{"formula": "Li4CoFeS4", "sg": "#8", "xc": "DFT (r2SCAN)", "cell volume per atom [Å³/atom]": 16.1}